- monoclinic ZrO2 in P21/c, #14, defect pair of a Cl dopant on an O site and a La dopant on a Zr site (Cl_O–La_Zr), charge +1, spin 1/2, on the O site with 3 Zr at a mean 2.09 Å, about C1 symmetry, nucleus: Zr with 7 O at 2.06 to 2.26 Å, 2.26 Å from the atom with the most spin: DD-PBE0 on HSE06 geometries (remark: this charge is never the stable one; the isotropic part lacks core polarization) ⁹¹Zr dipolar hyperfine term T (A∥ = a_iso + 2T) 0.33 MHz